First-principles data

We ran RPBE on r2SCAN geometries on solute Re atoms in TaSi2 (tantalum disilicide) [P6_222] (rich limits set by the pure elements or spontaneous vacancies, ignoring other compounds) (remark: the same calculation in r2SCAN missed its lab check; this route is in doubt) and found that its equilibrium activation energy for diffusion by the Ta vacancy mechanism, relative to its most stable site (Ta-rich limit) is 8.20 eV and its activation energy for Ta-vacancy-mediated diffusion at equilibrium under Si-rich conditions, referenced to the most stable site is 6.87 eV.